Computed values

According to GGA-PBEsol, ordered Mg$_{0.5}$Zn$_{0.5}$Se (R$\bar{3}$m, rhombohedral) ([0001] axis strained uniaxially by -2.4%) has an average transverse strain of 0.578 %.

At the GGA-PBEsol level, Ti (P6/mmm) (+1% uniaxial strain along [1-100]) shows an average transverse strain of -0.259 %.

At the GGA-PBEsol level, InGaAlP3 (P3m1) (+1.6% uniaxial strain along [0001]) shows an average transverse strain of -0.347 %.

According to GGA-PBEsol, BaAlSiH (P3m1, trigonal) ([0001] axis strained uniaxially by -0.8%) has an average transverse strain of 0.133 %.

At the GGA-PBEsol level, ScInAlN3 (P3m1) (+3% uniaxial strain along [0001]) shows an average transverse strain of -0.489 %.

According to GGA-PBEsol, AlBP2 (R3m) (-0.8% uniaxial strain along [0001]) has an average transverse strain of 0.177 %.

At the GGA-PBEsol level, stishovite (silicon dioxide) (P4$_{2}$/mnm, tetragonal) ([110] axis strained uniaxially by +2%) shows an average transverse strain of -0.178 %.

At the r2SCAN meta-GGA level, SrGaSnH (P3m1, trigonal) ([0001] axis strained uniaxially by +1.5%) shows an average transverse strain of -0.185 %.

According to GGA-PBEsol, D022 niobium trialuminide ([110] axis strained uniaxially by +1%) has an average transverse strain of -0.122 %.

According to GGA-PBEsol, ordered Cd$_{0.5}$Zn$_{0.5}$Se (P$\bar{4}$m2, tetragonal) ([001] axis strained uniaxially by -3%) (remark: doubtful) has an average transverse strain of 1.123 %.

According to GGA-PBEsol, In$_{2}$AlN$_{3}$ (P$\bar{3}$m1, trigonal) ([0001] axis strained uniaxially by +2.4%) has an average transverse strain of -0.423 %.

According to GGA-PBEsol, AlBNP (P3m1) (+1% uniaxial strain along [11-20]) has an average transverse strain of -0.169 %.

At the GGA-PBEsol level, T2-MgAl$_{2}$C$_{2}$ ([11$\bar{2}$0] axis strained uniaxially by +2%) shows an average transverse strain of -0.472 %.

According to GGA-PBEsol, ordered Mg$_{0.5}$Zn$_{0.5}$O (P$\bar{6}$m2, hexagonal) ([1$\bar{1}$00] axis strained uniaxially by -1%) has an average transverse strain of 0.396 %.

According to GGA-PBEsol, NiAs-type SnCu ([0001] axis strained uniaxially by +1%) has an average transverse strain of -0.259 %.

At the GGA-PBEsol level, delta-Al$_{3}$Ni$_{2}$ ([0001] axis strained uniaxially by +2%) shows an average transverse strain of -0.359 %.